Relaxed structures from a DFT study of an adlayer of C2H5 on Al/Cu-terminated η2-CuAl(001) (axes b < c < a)

They can include metastable forms and reference structures, such as a clean host or a free molecule. Learned potentials proposed many of the starting structures, and made any amorphous part.

A slab (Al60C20Cu55H50), relaxed in rev-vdW-DF2 with the first 80 atoms held:
185
Lattice="11.861 0 0 -5.7262 10.3872 0 0 0 30" pbc="T T F"
Al 3.222 1.439 6
Cu 5.719 1.651 6.026
Al -0.295 3.516 6
Cu 2.202 3.728 6.026
Al 8.048 5.594 6
Cu -1.315 5.806 6.026
Al 4.531 7.671 6
Cu 7.028 7.883 6.026
Al 1.013 9.749 6
Cu 3.511 9.961 6.026
Al 8.217 1.863 6.053
Al 4.699 3.94 6.053
Al 1.182 6.018 6.053
Al -2.335 8.095 6.053
Al 6.008 10.173 6.053
Cu 1.074 1.818 7.314
Cu 9.417 3.895 7.314
Cu 5.9 5.973 7.314
Cu 2.382 8.05 7.314
Cu -1.135 10.128 7.314
Cu 10.333 1.429 7.399
Cu 6.815 3.507 7.399
Cu 3.298 5.584 7.399
Cu -0.219 7.662 7.399
Cu -3.737 9.739 7.399
Al 5.745 1.694 8.638
Al 2.228 3.772 8.638
Al -1.29 5.849 8.638
Al 7.054 7.926 8.638
Al 3.536 10.004 8.638
Al 2.954 0.985 8.86
Al -0.563 3.063 8.86
Al 7.78 5.14 8.86
Al 4.263 7.217 8.86
Al 0.745 9.295 8.86
Al 0.163 0.276 9.083
Al 8.507 2.353 9.083
Al 4.989 4.431 9.083
Al 1.472 6.508 9.083
Al -2.046 8.586 9.083
Cu 7.436 0.541 10.321
Cu 3.919 2.618 10.321
Cu 0.401 4.696 10.321
Cu -3.116 6.773 10.321
Cu 5.227 8.851 10.321
Cu 4.834 0.152 10.406
Cu 1.317 2.229 10.406
Cu -2.201 4.307 10.406
Cu 6.143 6.384 10.406
Cu 2.625 8.462 10.406
Al 9.552 0.107 11.668
Cu 0.189 0.319 11.694
Al 2.686 0.531 11.72
Al 6.035 2.185 11.668
Cu 8.532 2.397 11.694
Al -0.832 2.608 11.72
Al 2.517 4.262 11.668
Cu 5.015 4.474 11.694
Al 7.512 4.686 11.72
Al -1 6.34 11.668
Cu 1.497 6.551 11.694
Al 3.995 6.763 11.72
Al -4.518 8.417 11.668
Cu -2.02 8.629 11.694
Al 0.477 8.841 11.72
Cu 7.404 0.486 12.982
Cu 3.886 2.564 12.982
Cu 0.369 4.641 12.982
Cu -3.148 6.718 12.982
Cu 5.195 8.796 12.982
Cu 4.802 0.097 13.067
Cu 1.284 2.175 13.067
Cu -2.233 4.252 13.067
Cu 6.111 6.33 13.067
Cu 2.593 8.407 13.067
Al 0.214 0.362 14.305
Al 8.557 2.44 14.305
Al 5.04 4.517 14.305
Al 1.523 6.595 14.305
Al -1.995 8.672 14.305
Al 2.941 0.983 14.642
Al 5.748 1.699 14.62
Al -0.58 3.052 14.629
Al 2.247 3.779 14.591
Al 7.774 5.125 14.647
Al -1.287 5.871 14.594
Al 4.262 7.198 14.629
Al 7.062 7.937 14.598
Al 0.751 9.287 14.649
Al 3.542 10.025 14.587
Cu 3.193 5.435 16.049
Cu 7.694 0.962 16.12
Cu 10.253 1.267 16.051
Cu 4.18 3.047 16.125
Cu 6.733 3.356 16.085
Cu 0.646 5.122 16.088
Cu -2.872 7.215 16.133
Cu -0.328 7.517 16.074
Cu 5.482 9.27 16.1
Cu -3.815 9.58 16.059
Cu 3.114 1.085 17.034
Cu -0.447 3.172 17.011
Cu 4.294 7.37 17.009
Cu 7.841 5.283 17.051
Cu 0.773 9.453 17.054
Al 0.55 0.784 17.496
Al 8.899 2.876 17.534
Al 2.041 3.514 17.528
Al 5.239 5.007 17.541
Al -1.508 5.576 17.505
Al 1.732 7.077 17.519
Al 6.889 7.601 17.549
Al 3.397 9.713 17.54
Al 5.669 1.492 17.642
Al -1.701 9.147 17.606
H -0.859 4.165 19.344
H 5.257 7.357 19.332
H 10.832 0.728 19.41
C 0.026 1.042 19.415
H 2.457 2.05 19.399
H -0.042 2.147 19.388
C -0.909 5.271 19.386
H 0.146 5.582 19.356
H 2.525 5.688 19.428
C 2.26 6.757 19.429
H 3.244 7.264 19.381
H -2.584 7.662 19.401
C 6.226 7.888 19.427
C -2.388 8.748 19.448
H 5.945 8.952 19.424
H -3.385 9.215 19.374
H 1.881 9.487 19.422
H 5.605 0.045 19.525
H 8.364 0.662 19.486
C 8.539 3.093 19.503
C 2.468 3.156 19.46
H 3.536 3.408 19.508
H 5.73 3.608 19.494
H 8.414 4.192 19.496
C 5.577 4.698 19.497
H 6.607 5.101 19.506
C 2.875 9.975 19.468
C 5.441 1.135 19.616
H 4.338 1.231 19.637
H 7.508 2.717 19.568
C 0.7 0.619 20.72
H 1.786 0.789 20.721
H 0.684 3.389 20.732
C 1.763 3.585 20.747
H -2.645 5.54 20.712
C -1.558 5.701 20.697
C 1.579 7.14 20.741
H 1.22 8.177 20.744
C 9.287 2.702 20.776
H -1.518 2.998 20.771
C 4.891 5.099 20.804
H 4.516 6.13 20.807
H 7.254 6.477 20.767
C 6.864 7.504 20.76
H 3.877 8.508 20.772
C -1.791 9.102 20.811
C 3.569 9.561 20.767
H -1.386 6.761 20.898
H -0.717 8.882 20.887
H -5.178 9.945 20.939
C 5.995 1.558 20.978
H 9.266 1.624 20.961
H 4.043 4.45 21.043
H 1.888 4.653 20.954
H 0.72 6.503 20.966
H -4.162 8.16 21.017
H -1.921 10.165 21.043
H 4.469 10.15 20.968
H 7.042 1.253 21.105
H 5.938 2.638 21.166
H 0.288 1.18 21.576
H 2.177 3.041 21.614
H 5.596 5.013 21.649
H -1.139 5.14 21.55
H 2.276 7.042 21.592
H 6.131 7.577 21.581
H -2.288 8.544 21.625
H 2.894 9.703 21.63
H 8.822 3.185 21.653
H 5.424 1.064 21.784

A slab (Al60C20Cu55H50), relaxed in rev-vdW-DF2 with the first 80 atoms held:
185
Lattice="11.861 0 0 -5.7262 10.3872 0 0 0 30" pbc="T T F"
Al 3.222 1.439 6
Cu 5.719 1.651 6.026
Al -0.295 3.516 6
Cu 2.202 3.728 6.026
Al 8.048 5.594 6
Cu -1.315 5.806 6.026
Al 4.531 7.671 6
Cu 7.028 7.883 6.026
Al 1.013 9.749 6
Cu 3.511 9.961 6.026
Al 8.217 1.863 6.053
Al 4.699 3.94 6.053
Al 1.182 6.018 6.053
Al -2.335 8.095 6.053
Al 6.008 10.173 6.053
Cu 1.074 1.818 7.314
Cu 9.417 3.895 7.314
Cu 5.9 5.973 7.314
Cu 2.382 8.05 7.314
Cu -1.135 10.128 7.314
Cu 10.333 1.429 7.399
Cu 6.815 3.507 7.399
Cu 3.298 5.584 7.399
Cu -0.219 7.662 7.399
Cu -3.737 9.739 7.399
Al 5.745 1.694 8.638
Al 2.228 3.772 8.638
Al -1.29 5.849 8.638
Al 7.054 7.926 8.638
Al 3.536 10.004 8.638
Al 2.954 0.985 8.86
Al -0.563 3.063 8.86
Al 7.78 5.14 8.86
Al 4.263 7.217 8.86
Al 0.745 9.295 8.86
Al 0.163 0.276 9.083
Al 8.507 2.353 9.083
Al 4.989 4.431 9.083
Al 1.472 6.508 9.083
Al -2.046 8.586 9.083
Cu 7.436 0.541 10.321
Cu 3.919 2.618 10.321
Cu 0.401 4.696 10.321
Cu -3.116 6.773 10.321
Cu 5.227 8.851 10.321
Cu 4.834 0.152 10.406
Cu 1.317 2.229 10.406
Cu -2.201 4.307 10.406
Cu 6.143 6.384 10.406
Cu 2.625 8.462 10.406
Al 9.552 0.107 11.668
Cu 0.189 0.319 11.694
Al 2.686 0.531 11.72
Al 6.035 2.185 11.668
Cu 8.532 2.397 11.694
Al -0.832 2.608 11.72
Al 2.517 4.262 11.668
Cu 5.015 4.474 11.694
Al 7.512 4.686 11.72
Al -1 6.34 11.668
Cu 1.497 6.551 11.694
Al 3.995 6.763 11.72
Al -4.518 8.417 11.668
Cu -2.02 8.629 11.694
Al 0.477 8.841 11.72
Cu 7.404 0.486 12.982
Cu 3.886 2.564 12.982
Cu 0.369 4.641 12.982
Cu -3.148 6.718 12.982
Cu 5.195 8.796 12.982
Cu 4.802 0.097 13.067
Cu 1.284 2.175 13.067
Cu -2.233 4.252 13.067
Cu 6.111 6.33 13.067
Cu 2.593 8.407 13.067
Al 0.214 0.362 14.305
Al 8.557 2.44 14.305
Al 5.04 4.517 14.305
Al 1.523 6.595 14.305
Al -1.995 8.672 14.305
Al 2.934 0.969 14.619
Al 5.748 1.703 14.601
Al -0.579 3.05 14.643
Al 2.223 3.795 14.593
Al -1.278 5.866 14.589
Al 4.282 7.194 14.64
Al 7.053 7.957 14.586
Al 0.749 9.273 14.636
Al 3.538 10.009 14.617
Al 7.797 5.13 14.659
Cu 3.195 5.445 16.049
Cu 7.682 0.962 16.1
Cu 10.247 1.278 16.082
Cu 4.158 3.055 16.088
Cu 6.701 3.36 16.052
Cu 0.647 5.14 16.137
Cu -2.883 7.175 16.093
Cu -0.324 7.505 16.061
Cu 5.474 9.3 16.125
Cu -3.824 9.575 16.053
Cu 3.035 1.106 16.997
Cu -0.464 3.19 17.043
Cu 4.196 7.461 17.02
Cu 0.766 9.448 17.032
Cu 7.757 5.276 17.074
Al 5.535 1.352 17.527
Al 8.792 2.931 17.505
Al 2.03 3.494 17.519
Al -1.466 5.529 17.532
Al 6.844 7.565 17.48
Al -1.703 9.118 17.546
Al 0.547 0.792 17.573
Al 5.264 5.041 17.579
Al 1.789 7.093 17.567
Al 3.346 9.763 17.63
H 5.43 3.16 19.227
C 5.863 2.153 19.328
H 6.946 2.333 19.268
H 3.479 5.311 19.308
H 8.742 5.378 19.328
H 9.667 1.687 19.419
H 2.354 1.949 19.375
C 9.294 2.715 19.441
C 2.491 3.045 19.42
H 3.577 3.18 19.444
H -1.648 3.33 19.396
C 4.564 5.441 19.442
H 0.993 5.582 19.375
C -2.123 5.873 19.406
H 4.694 6.537 19.425
C 1.161 6.673 19.425
H -2.366 6.947 19.369
H 0.149 7.108 19.386
C 6.553 8.123 19.373
H 5.456 8.247 19.416
H -4.945 9.156 19.354
H 3.654 0.164 19.453
H 11.024 0.431 19.547
H 7.898 0.552 19.515
H 1.933 9.216 19.498
C -2.095 9.443 19.488
C 2.724 9.99 19.541
C 0.15 0.916 19.551
H -0.071 1.997 19.557
H -3.155 9.203 19.62
H 7.117 6.307 20.483
H -0.213 9.054 20.549
C 7.063 7.393 20.615
C 5.515 1.58 20.695
H 0.77 3.564 20.688
C 1.87 3.579 20.705
C -1.298 8.972 20.7
H 4.434 1.42 20.821
C 8.602 2.949 20.781
H 8.001 3.87 20.811
H -1.119 4.493 20.801
C 4.984 4.91 20.816
C -1.505 5.518 20.759
H 2.894 6.916 20.774
C 1.802 7.034 20.767
C 0.835 0.57 20.881
H 6.016 0.622 20.873
H 1.919 0.753 20.888
H 2.181 4.61 20.901
H 6.054 4.674 20.882
H -3.789 7.727 20.893
H -1.514 7.93 20.947
H 4.121 8.973 20.913
C 3.47 9.86 20.872
H 7.941 2.116 21.043
H -0.666 6.172 21.01
H 9.823 0.35 21.082
H 4.443 3.993 21.078
H 1.586 8.069 21.052
H -5.042 9.909 21.164
H 5.829 2.263 21.502
H 6.411 7.581 21.486
H 2.188 2.979 21.575
H 9.344 3.02 21.595
H -2.251 5.616 21.566
H 4.763 5.645 21.609
H 1.403 6.406 21.582
H -1.547 9.567 21.596
H 0.401 1.179 21.692
H 2.759 9.777 21.712

A slab (Al60C20Cu55H50), relaxed in rev-vdW-DF2 with the first 80 atoms held:
185
Lattice="11.861 0 0 -5.7262 10.3872 0 0 0 30" pbc="T T F"
Al 3.222 1.439 6
Cu 5.719 1.651 6.026
Al -0.295 3.516 6
Cu 2.202 3.728 6.026
Al 8.048 5.594 6
Cu -1.315 5.806 6.026
Al 4.531 7.671 6
Cu 7.028 7.883 6.026
Al 1.013 9.749 6
Cu 3.511 9.961 6.026
Al 8.217 1.863 6.053
Al 4.699 3.94 6.053
Al 1.182 6.018 6.053
Al -2.335 8.095 6.053
Al 6.008 10.173 6.053
Cu 1.074 1.818 7.314
Cu 9.417 3.895 7.314
Cu 5.9 5.973 7.314
Cu 2.382 8.05 7.314
Cu -1.135 10.128 7.314
Cu 10.333 1.429 7.399
Cu 6.815 3.507 7.399
Cu 3.298 5.584 7.399
Cu -0.219 7.662 7.399
Cu -3.737 9.739 7.399
Al 5.745 1.694 8.638
Al 2.228 3.772 8.638
Al -1.29 5.849 8.638
Al 7.054 7.926 8.638
Al 3.536 10.004 8.638
Al 2.954 0.985 8.86
Al -0.563 3.063 8.86
Al 7.78 5.14 8.86
Al 4.263 7.217 8.86
Al 0.745 9.295 8.86
Al 0.163 0.276 9.083
Al 8.507 2.353 9.083
Al 4.989 4.431 9.083
Al 1.472 6.508 9.083
Al -2.046 8.586 9.083
Cu 7.436 0.541 10.321
Cu 3.919 2.618 10.321
Cu 0.401 4.696 10.321
Cu -3.116 6.773 10.321
Cu 5.227 8.851 10.321
Cu 4.834 0.152 10.406
Cu 1.317 2.229 10.406
Cu -2.201 4.307 10.406
Cu 6.143 6.384 10.406
Cu 2.625 8.462 10.406
Al 9.552 0.107 11.668
Cu 0.189 0.319 11.694
Al 2.686 0.531 11.72
Al 6.035 2.185 11.668
Cu 8.532 2.397 11.694
Al -0.832 2.608 11.72
Al 2.517 4.262 11.668
Cu 5.015 4.474 11.694
Al 7.512 4.686 11.72
Al -1 6.34 11.668
Cu 1.497 6.551 11.694
Al 3.995 6.763 11.72
Al -4.518 8.417 11.668
Cu -2.02 8.629 11.694
Al 0.477 8.841 11.72
Cu 7.404 0.486 12.982
Cu 3.886 2.564 12.982
Cu 0.369 4.641 12.982
Cu -3.148 6.718 12.982
Cu 5.195 8.796 12.982
Cu 4.802 0.097 13.067
Cu 1.284 2.175 13.067
Cu -2.233 4.252 13.067
Cu 6.111 6.33 13.067
Cu 2.593 8.407 13.067
Al 0.214 0.362 14.305
Al 8.557 2.44 14.305
Al 5.04 4.517 14.305
Al 1.523 6.595 14.305
Al -1.995 8.672 14.305
Al 2.944 0.982 14.644
Al 5.747 1.698 14.623
Al -0.578 3.05 14.627
Al 2.244 3.776 14.591
Al 7.773 5.126 14.649
Al -1.296 5.87 14.605
Al 4.261 7.201 14.626
Al 7.064 7.934 14.603
Al 0.754 9.284 14.648
Al 3.544 10.033 14.58
Cu 3.207 5.427 16.034
Cu 7.694 0.967 16.119
Cu 10.251 1.271 16.05
Cu 4.179 3.046 16.128
Cu 6.735 3.356 16.089
Cu 0.644 5.129 16.09
Cu -0.336 7.524 16.08
Cu 5.482 9.272 16.095
Cu -3.819 9.583 16.064
Cu -2.87 7.223 16.151
Cu 3.1 1.093 17.039
Cu -0.461 3.189 17.009
Cu 4.326 7.353 17.006
Cu 0.737 9.482 17.045
Cu 7.852 5.281 17.056
Al 1.787 7.117 17.424
Al 0.541 0.797 17.493
Al 8.898 2.875 17.546
Al 2.035 3.525 17.529
Al 5.242 4.992 17.547
Al -1.495 5.595 17.54
Al 3.388 9.693 17.519
Al 6.89 7.601 17.555
Al -1.72 9.153 17.637
Al 5.661 1.5 17.652
H 5.205 7.381 19.311
H 10.8 0.779 19.392
C -0.003 1.083 19.406
H 2.442 2.08 19.411
H -0.059 2.189 19.372
H -0.998 4.144 19.377
C -0.977 5.249 19.44
H 2.205 5.705 19.42
C 2.102 6.799 19.369
C 6.18 7.905 19.415
H 5.907 8.972 19.397
H -3.442 9.199 19.354
H 1.855 9.545 19.409
C 2.874 9.98 19.443
H 5.557 0.044 19.536
H 8.419 0.677 19.454
C 8.52 3.058 19.515
C 2.456 3.187 19.466
H 3.525 3.437 19.505
H 5.775 3.616 19.509
H 8.371 4.154 19.519
C 5.586 4.7 19.504
H 6.601 5.139 19.511
H 0.092 5.489 19.452
H 3.129 7.167 19.529
H -2.584 7.681 19.462
C -2.43 8.774 19.482
C 5.419 1.139 19.626
H 4.319 1.26 19.643
H 7.497 2.66 19.563
H 0.185 7.631 20.023
C 1.155 7.335 20.445
C 0.656 0.662 20.717
H 1.734 0.869 20.741
H 0.679 3.45 20.742
H -2.727 5.517 20.746
C -1.641 5.686 20.743
C 3.556 9.545 20.741
C 9.257 2.67 20.797
H -1.553 2.984 20.811
C 1.762 3.623 20.757
C 4.88 5.083 20.807
H 4.423 6.081 20.788
H 7.197 6.512 20.782
C 6.794 7.533 20.763
H 3.752 8.465 20.782
C -1.916 9.196 20.861
H -5.189 9.981 20.917
H 4.519 10.041 20.898
C 5.982 1.546 20.988
H 9.252 1.591 20.977
H 1.913 4.688 20.972
H -1.478 6.746 20.952
H -4.245 8.2 21.032
H 1.564 8.214 20.955
H -0.839 9.04 21.002
H 7.019 1.208 21.116
H 4.089 4.375 21.069
H -2.111 10.258 21.054
H 5.962 2.628 21.174
H 0.947 6.591 21.23
H 0.208 1.198 21.573
H 2.166 3.066 21.621
H -1.227 5.127 21.6
H 5.595 5.073 21.647
H 6.043 7.601 21.569
H 2.927 9.793 21.614
H 8.769 3.14 21.67
H -2.424 8.634 21.665
H 5.392 1.073 21.793

A slab (Al60C22Cu55H55), relaxed in rev-vdW-DF2 with the first 80 atoms held:
192
Lattice="11.861 0 0 -5.7262 10.3872 0 0 0 30" pbc="T T F"
Al 3.222 1.439 6
Cu 5.719 1.651 6.026
Al -0.295 3.516 6
Cu 2.202 3.728 6.026
Al 8.048 5.594 6
Cu -1.315 5.806 6.026
Al 4.531 7.671 6
Cu 7.028 7.883 6.026
Al 1.013 9.749 6
Cu 3.511 9.961 6.026
Al 8.217 1.863 6.053
Al 4.699 3.94 6.053
Al 1.182 6.018 6.053
Al -2.335 8.095 6.053
Al 6.008 10.173 6.053
Cu 1.074 1.818 7.314
Cu 9.417 3.895 7.314
Cu 5.9 5.973 7.314
Cu 2.382 8.05 7.314
Cu -1.135 10.128 7.314
Cu 10.333 1.429 7.399
Cu 6.815 3.507 7.399
Cu 3.298 5.584 7.399
Cu -0.219 7.662 7.399
Cu -3.737 9.739 7.399
Al 5.745 1.694 8.638
Al 2.228 3.772 8.638
Al -1.29 5.849 8.638
Al 7.054 7.926 8.638
Al 3.536 10.004 8.638
Al 2.954 0.985 8.86
Al -0.563 3.063 8.86
Al 7.78 5.14 8.86
Al 4.263 7.217 8.86
Al 0.745 9.295 8.86
Al 0.163 0.276 9.083
Al 8.507 2.353 9.083
Al 4.989 4.431 9.083
Al 1.472 6.508 9.083
Al -2.046 8.586 9.083
Cu 7.436 0.541 10.321
Cu 3.919 2.618 10.321
Cu 0.401 4.696 10.321
Cu -3.116 6.773 10.321
Cu 5.227 8.851 10.321
Cu 4.834 0.152 10.406
Cu 1.317 2.229 10.406
Cu -2.201 4.307 10.406
Cu 6.143 6.384 10.406
Cu 2.625 8.462 10.406
Al 9.552 0.107 11.668
Cu 0.189 0.319 11.694
Al 2.686 0.531 11.72
Al 6.035 2.185 11.668
Cu 8.532 2.397 11.694
Al -0.832 2.608 11.72
Al 2.517 4.262 11.668
Cu 5.015 4.474 11.694
Al 7.512 4.686 11.72
Al -1 6.34 11.668
Cu 1.497 6.551 11.694
Al 3.995 6.763 11.72
Al -4.518 8.417 11.668
Cu -2.02 8.629 11.694
Al 0.477 8.841 11.72
Cu 7.404 0.486 12.982
Cu 3.886 2.564 12.982
Cu 0.369 4.641 12.982
Cu -3.148 6.718 12.982
Cu 5.195 8.796 12.982
Cu 4.802 0.097 13.067
Cu 1.284 2.175 13.067
Cu -2.233 4.252 13.067
Cu 6.111 6.33 13.067
Cu 2.593 8.407 13.067
Al 0.214 0.362 14.305
Al 8.557 2.44 14.305
Al 5.04 4.517 14.305
Al 1.523 6.595 14.305
Al -1.995 8.672 14.305
Al 2.934 0.95 14.595
Al 5.759 1.714 14.579
Al -0.593 3.032 14.604
Al 2.179 3.773 14.64
Al 7.781 5.127 14.609
Al -1.26 5.854 14.629
Al 7.063 7.957 14.57
Al 0.75 9.275 14.615
Al 3.549 10.033 14.597
Al 4.288 7.245 14.76
Cu 6.758 3.348 16.007
Cu 3.257 5.407 15.993
Cu -3.879 9.594 16.029
Cu 7.723 0.994 16.105
Cu 10.271 1.298 16.068
Cu 4.194 3.065 16.119
Cu -2.894 7.239 16.103
Cu -0.323 7.554 16.065
Cu 5.408 9.218 16.189
Cu 0.727 5.272 16.306
Cu 3.01 1.151 16.951
Cu -0.452 3.267 16.983
Cu 7.826 5.315 16.983
Cu 0.783 9.511 16.995
Cu 3.992 7.431 17.246
Al 0.551 0.847 17.5
Al 5.563 1.354 17.49
Al 8.826 3.001 17.475
Al 2.037 3.483 17.539
Al 5.416 4.868 17.547
Al -1.487 5.575 17.516
Al -1.774 9.169 17.501
Al 6.765 7.536 17.592
Al 3.429 9.935 17.683
Al 1.525 7.313 17.895
H 3.785 5.563 18.848
C 3.204 6.483 18.957
H 2.222 6.006 19.199
H -3.177 10.282 19.207
H 6.811 2.408 19.294
H -2.316 7.086 19.317
H -4.14 8.873 19.348
H 4.216 0.303 19.359
C 5.843 1.892 19.387
H 9.773 1.955 19.431
H -0.034 2.177 19.397
H 5.108 2.703 19.403
C 9.327 2.951 19.428
H -1.657 3.619 19.362
H 6.868 4.485 19.43
H 8.755 5.546 19.413
C -2.1 6.007 19.387
H -0.416 7.499 19.392
H 0.344 9.028 19.373
C -2.186 9.825 19.373
H 11.042 0.624 19.46
H 8.091 0.868 19.471
C 0.177 1.093 19.457
C 2.543 3.334 19.471
H 3.57 3.722 19.503
C 5.864 4.935 19.532
H 6.061 6.014 19.535
C 6.85 8.226 19.492
H 6.003 8.931 19.511
H 2.668 2.24 19.554
C 0.563 7.96 19.57
C 2.93 10.325 19.605
H 2.138 9.571 19.667
H 4.727 7.601 19.942
C 3.705 7.282 20.132
H 3.117 8.174 20.28
H 0.696 3.582 20.64
H -0.262 5.832 20.564
H 6.173 0.139 20.701
C 5.764 1.156 20.726
C 1.758 3.859 20.668
H 1.794 4.955 20.735
C -1.337 5.681 20.671
C 0.827 0.813 20.807
C 8.637 3.166 20.77
H -2.548 8.205 20.823
C -2.118 9.207 20.767
H 1.866 1.156 20.877
H 8.164 4.151 20.876
C 5.303 4.575 20.912
H 7.724 6.733 20.864
C 6.985 7.546 20.862
H 7.872 2.41 20.96
H -1.466 4.644 20.982
H -4.91 10.134 21.05
C 3.667 10.369 20.953
H 9.891 0.941 21.127
H 4.73 1.093 21.087
H 5.322 3.503 21.122
H 4.27 4.907 21.062
H 3.691 6.712 21.074
C 0.945 7.797 21.053
H -1.089 9.141 21.116
H 4.433 9.591 21.069
H 6.043 7.123 21.225
H 1.486 6.866 21.267
H 1.578 8.618 21.416
H 6.32 1.691 21.514
H -1.675 6.306 21.515
H -2.657 9.829 21.5
H 0.271 1.329 21.61
H 9.362 3.071 21.599
H 2.17 3.476 21.618
H -4.56 8.272 21.628
H 5.907 5.057 21.7
H 0.055 7.786 21.698
H 2.948 10.242 21.783

A slab (Al60C22Cu55H55), relaxed in rev-vdW-DF2 with the first 80 atoms held:
192
Lattice="11.861 0 0 -5.7262 10.3872 0 0 0 30" pbc="T T F"
Al 3.222 1.439 6
Cu 5.719 1.651 6.026
Al -0.295 3.516 6
Cu 2.202 3.728 6.026
Al 8.048 5.594 6
Cu -1.315 5.806 6.026
Al 4.531 7.671 6
Cu 7.028 7.883 6.026
Al 1.013 9.749 6
Cu 3.511 9.961 6.026
Al 8.217 1.863 6.053
Al 4.699 3.94 6.053
Al 1.182 6.018 6.053
Al -2.335 8.095 6.053
Al 6.008 10.173 6.053
Cu 1.074 1.818 7.314
Cu 9.417 3.895 7.314
Cu 5.9 5.973 7.314
Cu 2.382 8.05 7.314
Cu -1.135 10.128 7.314
Cu 10.333 1.429 7.399
Cu 6.815 3.507 7.399
Cu 3.298 5.584 7.399
Cu -0.219 7.662 7.399
Cu -3.737 9.739 7.399
Al 5.745 1.694 8.638
Al 2.228 3.772 8.638
Al -1.29 5.849 8.638
Al 7.054 7.926 8.638
Al 3.536 10.004 8.638
Al 2.954 0.985 8.86
Al -0.563 3.063 8.86
Al 7.78 5.14 8.86
Al 4.263 7.217 8.86
Al 0.745 9.295 8.86
Al 0.163 0.276 9.083
Al 8.507 2.353 9.083
Al 4.989 4.431 9.083
Al 1.472 6.508 9.083
Al -2.046 8.586 9.083
Cu 7.436 0.541 10.321
Cu 3.919 2.618 10.321
Cu 0.401 4.696 10.321
Cu -3.116 6.773 10.321
Cu 5.227 8.851 10.321
Cu 4.834 0.152 10.406
Cu 1.317 2.229 10.406
Cu -2.201 4.307 10.406
Cu 6.143 6.384 10.406
Cu 2.625 8.462 10.406
Al 9.552 0.107 11.668
Cu 0.189 0.319 11.694
Al 2.686 0.531 11.72
Al 6.035 2.185 11.668
Cu 8.532 2.397 11.694
Al -0.832 2.608 11.72
Al 2.517 4.262 11.668
Cu 5.015 4.474 11.694
Al 7.512 4.686 11.72
Al -1 6.34 11.668
Cu 1.497 6.551 11.694
Al 3.995 6.763 11.72
Al -4.518 8.417 11.668
Cu -2.02 8.629 11.694
Al 0.477 8.841 11.72
Cu 7.404 0.486 12.982
Cu 3.886 2.564 12.982
Cu 0.369 4.641 12.982
Cu -3.148 6.718 12.982
Cu 5.195 8.796 12.982
Cu 4.802 0.097 13.067
Cu 1.284 2.175 13.067
Cu -2.233 4.252 13.067
Cu 6.111 6.33 13.067
Cu 2.593 8.407 13.067
Al 0.214 0.362 14.305
Al 8.557 2.44 14.305
Al 5.04 4.517 14.305
Al 1.523 6.595 14.305
Al -1.995 8.672 14.305
Al 2.284 3.825 14.503
Al 2.923 0.986 14.645
Al 5.76 1.681 14.598
Al 7.762 5.1 14.608
Al 4.258 7.198 14.612
Al 7.097 7.893 14.626
Al 0.744 9.274 14.629
Al 3.535 10.059 14.586
Al -1.35 5.793 14.723
Al -0.517 3.087 14.781
Cu 4.168 3.014 16.044
Cu 0.676 5.08 16.006
Cu 3.191 5.428 16.034
Cu -0.314 7.503 16.049
Cu 5.475 9.269 16.039
Cu 7.67 0.972 16.13
Cu 10.21 1.35 16.093
Cu 6.687 3.344 16.069
Cu -3.785 9.528 16.091
Cu -2.816 7.171 16.267
Cu 3.174 1.004 17.023
Cu 7.713 5.287 16.994
Cu 4.272 7.379 16.982
Cu 0.783 9.46 17.009
Cu -0.746 3.462 17.24
Al 0.524 0.862 17.287
Al 2.039 3.354 17.338
Al 5.208 5.04 17.52
Al 1.724 7.078 17.481
Al 3.416 9.705 17.493
Al 5.604 1.547 17.645
Al 6.865 7.649 17.566
Al 8.701 2.781 17.657
Al -1.687 9.088 17.662
Al -2.008 5.522 18.193
H 0.593 4.135 18.873
C -0.394 4.559 19.109
H 3.062 2.099 19.155
H 3.584 3.738 19.171
H -0.093 5.629 19.183
H 5.082 7.42 19.215
H 5.699 9.039 19.237
C 0.315 0.888 19.257
C 2.674 3.131 19.253
H 2.345 5.57 19.322
H 8.369 0.528 19.441
C 2.136 6.648 19.4
H 3.146 7.098 19.407
C 6.019 7.999 19.367
H 0.014 9.029 19.426
H 1.939 9.324 19.363
C 2.911 9.852 19.427
H 11.166 0.506 19.469
H 0.254 1.96 19.462
H 7.151 2.766 19.489
H 5.565 3.725 19.539
C 5.452 4.815 19.505
H -2.986 7.358 19.541
H -0.868 7.546 19.48
C -1.014 8.637 19.531
H 4.619 0.62 19.555
C 5.52 1.245 19.647
C 8.232 2.896 19.614
H 6.489 5.178 19.572
H 7.891 5.959 19.624
H 6.343 0.517 19.738
H -3.994 9.672 19.676
H 8.322 3.982 19.756
C -2.941 6.292 19.816
C 1.386 0.231 20.114
H 2.276 0.858 20.212
H -0.709 2.938 20.502
C -0.848 4.017 20.454
C 2.072 3.307 20.646
H -1.895 4.193 20.642
C 1.474 6.955 20.741
C 3.571 9.461 20.742
H 1.224 2.651 20.839
H 1.74 4.334 20.828
C 4.71 5.265 20.761
H 4.524 6.341 20.8
C 6.496 7.774 20.797
H 3.776 8.387 20.802
H 9.648 1.721 20.869
C 8.657 2.187 20.911
H 3.742 4.783 20.876
H 0.496 6.469 20.861
H 1.307 8.029 20.893
C -1.537 9.012 20.916
H 4.521 9.983 20.915
C 5.394 1.984 20.982
H 6.632 6.718 21.037
H -4.416 8.273 20.995
H 1.037 0.018 21.139
H 4.452 2.53 21.053
H -2.545 8.63 21.1
H -1.586 10.093 21.076
H 7.948 1.399 21.189
H 6.196 2.703 21.183
H -0.282 4.465 21.284
C -2.67 6.148 21.322
H 2.807 3.071 21.432
H 5.77 8.176 21.523
H -1.608 6.237 21.585
H 2.109 6.608 21.576
H 2.913 9.708 21.593
H 5.301 5.01 21.661
H 8.834 5.182 21.71
H -0.887 8.6 21.708
H 5.412 1.255 21.812
H 8.672 2.893 21.758
H -3.203 6.913 21.9
